rev-vdW-DF2 gives the bond scission of adsorbed AlH2 that gives AlH* and H* on rhodium (111) (remark: this method missed its lab check; a bond is so stretched that an adsorbate may be little more than its pieces) an energy barrier for the surface reaction from the adsorbed initial state of 0.03 eV. HSE gives a complex of a C atom occupying an O lattice site and an interstitial Li atom in monoclinic hafnium oxide (most stable geometry for each charge state) (remark: not checked against measurements) a minimum principal component of the elastic dipole tensor, charge state -1, Fermi level at the valence band maximum (positive for expansion) of 5.3 eV, a P2 (principal elastic dipole components ordered P1 ≤ P2 ≤ P3, positive = expansive), q = -1, EF = E_VBM of 6.5 eV and a highest principal component of the elastic dipole tensor, P_max (charge state -1, Fermi level at the valence band maximum, positive for expansion of the host) of 18.8 eV.